Crystal & Case & Functional & Remark & Isotropic HFCC for lanthanum-139 [MHz] & Lanthanum-139 axial hyperfine parameter b (with A∥ = a + 2b) [MHz] \\
\hline
A-type lanthanum oxide & vacancy–Si defect pair (V$_{\mathrm{La}}$–Si$_{\mathrm{La}}$), charge -1, spin 1/2, about C1 symmetry, nucleus: La with 7 O at 2.35 to 2.99 Å, 4.15 Å from the atom with the most spin & HSE06 & this charge is never the stable one; the isotropic part lacks core polarization & 1.55 & 2.67 \\